| crystal | space group | case | method | remark | result |
|---|---|---|---|---|---|
| amorphous InGaZnO_x (In/Ga/Zn molar ratio 2/3/1) | - | O atom (neighbours Ga at 1.83 Å (which has 4 O), In at 2.11 Å (6 O), In at 2.19 Å (6 O)), quenched structure 3, no defects, broadening of 1 eV, energy axis shifted so the ZnO peak matches experiment | r²SCAN with half a core hole | not checked against measurements; a learned potential made the glass | peak cross-section of the O K-edge absorption (1st of 3 peaks) 1.20 Mb; peak cross-section of the O K-edge absorption (2nd of 3 peaks) 0.95 Mb; peak cross-section of the O K-edge absorption (3rd of 3 peaks) 0.56 Mb |
| monoclinic (P21/c) ZrO2 with Tb on 12.5% of the cation sites and compensating vacancies on 3.12% of the O sites | - | stress-free, one quasi-random Zr28Tb4O62 cell | HSE06 on r²SCAN+rVV10 geometries | not checked against measurements; 4f levels left out | calculated band gap (counting any defect levels) 5.1 eV |
| interstitial hydrogen near the interface between amorphous SiO2 and monolayer MoS2 | - | d = 7.7 Å from interface 2 into a-SiO2, bonding: 1 O (q = +1), 1 Si (q = -1) | HSE06+D3(BJ) | one site in one model; this method missed its lab check | effective correlation energy U (charge 0) -1.32 eV |
| reaction 5 Al(CH3CH(CH2)CH3)3(g) + Ti(N(CH3)2)2Cl2(g) → Al3Ti(s) + 2 AlCl(g) + 15 CH3C(CH2)CH3(g) + 2 CH3NCH2(g) + 17/2 H2(g) | - | - | optB88-vdW//rev-vdW-DF2 | this method missed its lab check, putting depositions too far uphill | electronic reaction energy 16.28 eV; reaction free energy with each gas at 1 bar (200 °C) -1.26 eV; reaction free energy with each gas at 1 bar (300 °C) -4.37 eV; reaction free energy with each gas at 1 bar (400 °C) -7.49 eV |
| tetragonal KNbO3(001) thin film (space group P4mm) with rhodium (001) top and bottom electrodes shorted together | - | NbO2-terminated bottom, KO-terminated top, 16 cation monolayers, fcc Rh electrodes strained to match the film, abrupt single-domain supercell, polarization pointing toward the top electrode, plane 1 at the interface the polarization points away from | r²SCAN+rVV10 | not checked against measurements | density of states at the Fermi level in cation plane 7 5.4e-05 per eV per cation; density of states at the Fermi level in cation plane 8 6.9e-07 per eV per cation; density of states at the Fermi level in cation plane 9 4.6e-05 per eV per cation; density of states at the Fermi level in cation plane 10 1.3e-06 per eV per cation; density of states at the Fermi level in cation plane 11 0.00039 per eV per cation; density of states at the Fermi level in cation plane 12 1.3e-05 per eV per cation |
| MoP (molybdenum monophosphide) | P-6m2 | Cl_i diffusion, along the migration path, Cl displaces a host P atom and occupies its site | RPBE on rescaled r²SCAN geometries | not checked against measurements; the small cell strains the saddle, raising its energy; reaching this path from the most stable site may cost more | migration barrier for diffusion in three dimensions (without zero-point energy) 2.47 eV; migration barrier for diffusion in three dimensions (with zero-point energy from r2SCAN) 2.45 eV |
| dissociation of adsorbed SiH2Cl2 into adsorbed SiHCl2 and H on the Cl-covered, Si-terminated Mo3Si(110) surface (8.9 Cl nm⁻²) | - | slab area 1.35 × 10⁻¹⁴ cm² per cell | harmonic transition-state theory on optB88-vdW//rev-vdW-DF2 | the same calculation in rev-vdW-DF2 missed its lab check on clean surfaces' barriers; the barrier may be too low, as DFT didn't follow the whole path | log10 of the reaction probability per collision from the gas (300 °C, if the layer doesn't block it) -19.9 |
| hydroxylated (101) face of α-cristobalite SiO2 with 4.9 OH nm⁻² present as single silanols | - | band of the O-H stretch of weakly hydrogen-bonded OH bonded to Si (the lower in wavenumber of 2 such; one mode per cell) at the reacting site after the step O-H* + HfCp2Me2 → O-Hf(C5H5)2Me* + CH4, computational cell 1.6 nm² in area | rev-vdW-DF2 | the product may have lower forms | mean length of the stretching bonds 0.980 Å |
| short-circuited Mo(110)/Hf0.5Zr0.5O2(001)/Mo(110) capacitor with a polar Pca2_1 film | - | 8 cation planes thick, ordered alloy, bcc Mo strained to fit the film, abrupt single-domain model, polarization counted from cubic fluorite, with Nb in place of all the outermost cations and 1/2 O added for each outermost cation at its top interface | PBEsol on r²SCAN+rVV10 geometries | not checked against measurements; such voltages were far off in lab checks, mostly with the wrong sign | built-in voltage (top electron barrier minus bottom, at zero displacement field) 0.38 V |
| NbSi2 (niobium disilicide) | P6_222 | vacancy-mediated migration of Cr, substituting for Nb, as a complex with a vacant Nb site | DFT-r2SCAN | this method missed its lab check; an upper bound | activation energy of diffusion at a fixed vacancy concentration 4.74 eV |
| isolated Hf adatom on the bare NiAl(110) surface | - | - | r²SCAN+rVV10 | - | distance to the nearest Ni atom (at its lowest site) 2.36 Å; height above the clean surface's outermost atom (at its lowest site) 1.71 Å; Bader charge (at its lowest site) 0.67 e; magnitude of its Hirshfeld spin moment (at its lowest site) 0.24 μB |
| Ti3SiC2 (titanium silicocarbide) | P6_3/mmc | vacancy-mediated migration of Ca, substituting for Si, as a complex with a vacant Si site | RPBE on r²SCAN geometries | the same calculation in r2SCAN missed its lab check | activation energy of diffusion at a fixed vacancy concentration 0.94 eV |
| non-crystalline In-Ga oxide of metal composition In:Ga = 3:1 | - | In atom (bonded to 5 O; to 6 O without the defect; 2.59 Å from the defect) at an O vacancy (charge 0; the missing O was bonded to 4 In; nearest metals In at 1.7 Å, In at 2.3 Å, In at 2.6 Å, In at 2.7 Å and Ga at 2.9 Å) | LAK on r²SCAN geometries | such values missed their lab check, which had only other elements; a learned potential made the glass; it may ionize in a larger cell | quadrupole coupling C_Q of ¹¹⁵In 170 MHz |
| the gas-phase dissociative ionization e⁻ + Te(NHMe)(NEtMe) → Te(NEtMe) + NHMe⁺ (rearranged) + 2 e⁻ | - | - | B2GP-PLYP-D3(BJ)//ωB97X-D3(BJ) | not checked against measurements | thermochemical threshold energy at 0 K 7.90 eV |
| substitutional Mo on Ti sites at the (113) twin boundary of C54-TiSi2 | - | substituting on the most open Ti site, one solute atom per 0.72 nm², with a the shortest axis and c the longest | DFT-r2SCAN | not checked against measurements | segregation energy from a substitutional site in bulk TiSi2 (negative if bound) 0.17 eV |
| HfZrO4 | Pc | Co on Hf's site, polar orthorhombic phase, Hf and Zr in alternate (001) planes, charge -2, spin 3/2, about C1 symmetry, nucleus: Co with 6 O at 2.08 to 2.28 Å, part of the defect and with the most spin | r²SCAN on HSE06 geometries | transition-metal guests' couplings missed their lab check; the orbital term is left out, and may be large; in a test radical the isotropic part was over 25% off the all-electron value | isotropic ⁵⁹Co hyperfine coupling a -146 MHz; axial ⁵⁹Co hyperfine coupling b (A∥ = a + 2b) -8.74 MHz |
| aqueous oxidation of the Si-As bond of SiH2(OH)-AsH2 (a cluster model of arsenic-doped silicon) by H2O2 with F⁻ | - | multi-step oxidation pathway, 3 extra explicit waters, 1 mol L⁻¹ pre-associated etchant | ωB97M-V/C-PCM//B3LYP-D4 | this method missed its lab check; the change with temperature is unreliable | log10 of the Eyring rate per bond in s⁻¹ (80 °C, 1 mol/L of preassociated etchant) 3.1 |
| monoclinic gallia | - | pair made of Be substituting for Ga and Zr substituting for Ga, charge +1, spin 1/2, on the Ga site with 4 O at a mean 1.84 Å and the Ga site with 6 O at a mean 2.00 Å, about C1 symmetry, nucleus: O with 1 Be at 1.87 Å and 2 Ga at 2.11 Å, with the most spin | DFT-HSE06 | - | isotropic ¹⁷O hyperfine coupling a -52.6 MHz; axial ¹⁷O hyperfine coupling b (A∥ = a + 2b) -133 MHz; quadrupole coupling eQVzz/h of ¹⁷O -14.2 MHz; field-gradient asymmetry η 0.08; net spin on the atom (in its Voronoi cell) 0.914 electrons; net s spin on the atom (in its PAW sphere) 0.013 electrons |
| clean TiN(100) slab | - | Co atom (bonded to 3 C and H, and to N of the surface) of intact adsorbed CoCp(CO)2, coverage 0.86 × 10¹⁴ cm⁻² | r²SCAN ΔSCF on r²SCAN+rVV10 geometries | its lab check passed, but had no case like this; partly dissociated, with a bond stretched by over 18%; its calibration, in a metal, may not carry over; less sure for a transition metal in a compound | core-level Co 2p3/2 binding energy (from the Fermi level, calibrated to one measured line) 779.26 eV |
| otherwise H-covered Si(001)-2×1, with its top layer of Ge | - | band of the antisymmetric Ge-Si stretch of SiH2 bonded to two Ge (one mode per cell) at the reacting site before the step SiH2* → Si* + H2(g) (bridging the two atoms of one dimer (Ge and Ge)), 2.4 nm² cell | DFT-PBEsol | less sure, as it couples to atoms that were held | harmonic wavenumber 312 cm-1 |
| 2×1-reconstructed Si0.5Ge0.5(100) with one H on each dimer atom, modified by H-to-Cl replacement at 0.8 per nm² | - | recoil ejection of Cl from the surface, single trajectory, topmost Cl bonded to 1 surface Si atom and given 4.978 eV of kinetic energy along the outward normal, 1.22 nm² supercell, T = 0 K | r²SCAN molecular dynamics | - | gain in potential energy (at 10.2 fs) 0.87 eV; gain in potential energy (at 22.52 fs) 2.00 eV; gain in potential energy (at 35.72 fs) 2.87 eV; gain in potential energy (at 53.32 fs) 3.66 eV; gain in potential energy (at 77.52 fs) 3.88 eV |
| 4H-carborundum | - | Ni interstitial, 4H polytype, charge +1, 1 unpaired electron(s), no free-carrier scattering, 1×10²⁰ defects/cm³ | PBEsol (partly with r²SCAN force constants) + T-matrix and Boltzmann transport | the same calculation in r2SCAN missed its lab check on dopants that give free carriers; the defect's scattering is probably a little low; leaves out scattering by the defect's spin or reorientation; rough, as its electronic state depends on the k-points; sensitive to a small gap between the defect's levels | lattice thermal conductivity at 300 K (perpendicular to c) 174 W/(m K); lattice thermal conductivity at 300 K (along c) 155 W/(m K) |
| non-crystalline Ga-Zn oxide of metal composition Ga:Zn = 1:5 | - | O atom (bonded to 2 Ga and 2 Zn; 3.00 Å from the defect) at an O vacancy (charge 0; the missing O was bonded to 1 Ga and 2 Zn; nearest metals Zn at 1.6 Å, Zn at 1.6 Å, Ga at 1.6 Å, Zn at 3.2 Å and Zn at 3.4 Å) | DFT-r2SCAN | such values missed their lab check; a learned potential made the glass; the sign means little, as η is near 1 | quadrupole coupling C_Q of ¹⁷O 3.12 MHz; field-gradient asymmetry η 0.98 |
| the reaction H2O* → OH* + H* on Ru(10-15) precovered with 1.2 chd per nm² | - | 1.69 nm² cell, chd: 1,3-cyclohexadiene | rev-vdW-DF2 | not checked against measurements | reaction energy (each species adsorbed separately) -0.83 eV |
| amorphous InGaZnO_x (In/Ga/Zn molar ratio 1/4/1) | - | O atom (bonded to 2 In, 1 Ga and 1 Zn; 3.52 Å from the defect) at an O vacancy (charge +2; the missing O was bonded to 3 Ga; nearest metals Ga at 2.4 Å, Ga at 2.8 Å, Ga at 2.9 Å, Ga at 3.2 Å and Ga at 3.3 Å) | DFT-r2SCAN | not checked against measurements; a learned potential made the glass; includes a lasting rearrangement of the glass; without the cell's charged background, about 0.2 eV higher per unit of positive charge; with the core hole its sign may differ | initial-state O 1s binding-energy shift (relative to its element's mean in the defect-free film) 0.43 eV; initial-state O 1s binding-energy shift (relative to the same atom without the defect) 0.14 eV |
| solid Fe(tBu-dad)2 | - | molecular solid crystallizing in Pnma with 4 formula units in the primitive cell | r²SCAN+rVV10//rev-vdW-DF2 | the same calculation in rev-vdW-DF2 missed its lab check on differences between like compounds | static sublimation energy (no vibrations) 131.7 kJ/mol; sublimation enthalpy at 298 K (estimated as the static energy minus 2RT) 126.7 kJ/mol |
| splitting of surface-bound HCOOH into surface-bound CHOH and O on the molybdenum (110) surface already carrying 2.3 ethylcyclopentadienyl ligands per square nanometer | - | slab area 1.75 × 10⁻¹⁴ cm² per cell | harmonic transition-state theory on optB88-vdW//rev-vdW-DF2 | the same calculation in rev-vdW-DF2 missed its lab check on clean surfaces' barriers; any barrier to entering the layer is left out | log10 of the reaction probability per collision from the gas (300 °C, if the layer doesn't block it) 0.0 |
| NbAl3 (niobium trialuminide) | I4/mmm | vacancy-mediated migration of Cd, Al-site species + V_Al pair, chemical-potential range cut off by elemental precipitation or spontaneous vacancies, stability against other compounds not imposed | RPBE on r²SCAN geometries | the same calculation in r2SCAN missed its lab check; diffusion in real samples may be far faster | activation energy of diffusion with equilibrium vacancies (Nb-rich) 2.41 eV; activation energy of diffusion with equilibrium vacancies (Al-rich) 2.97 eV |
| wurtzite aluminium nitride | - | pair made of Ca substituting for Al and Mg substituting for Al, most stable configuration of each charge state | DD-r²SCAN | the spin is unsure; not checked against measurements | lowest principal value of the elastic dipole (positive if it expands the crystal) (charge +1, Fermi level at the valence band top) 21.5 eV; middle principal value of the elastic dipole (positive if it expands the crystal) (charge +1, Fermi level at the valence band top) 23.2 eV; highest principal value of the elastic dipole (positive if it expands the crystal) (charge +1, Fermi level at the valence band top) 25.1 eV |
| B4 zinc(II) oxide | - | pair made of Mg substituting for Zn and Si substituting for Zn, charge +2, Cs symmetry, local vibrational mode: the 3rd highest of 9 found about its light atoms | DFT-r2SCAN | its lab check passed, but had no case like this; further local modes may be missing | harmonic wavenumber 825 cm-1; harmonic wavenumber (³⁰Si in place of ²⁸Si at the defect's Si) 813 cm-1; harmonic wavenumber (¹⁸O in place of ¹⁶O at an O 1.67 Å from the defect's Si) 812 cm-1 |
| HfCp(NH)Cl3 adsorbed on Hf/N-terminated HfN(100) | - | - | r²SCAN+rVV10//rev-vdW-DF2 | the same calculation in rev-vdW-DF2 missed its lab check | formation energy (against Hf(s), CH4(g), HCl(g), NH3(g) and H2(g)) -5.03 eV |
| reaction AlH2(N(CH3)3)* → AlH2* + N(CH3)3* on Al-terminated D023-ZrAl3(110) | - | - | RPBE//rev-vdW-DF2 | this method puts whole depositions too far uphill | reaction energy (each species adsorbed separately) 0.08 eV |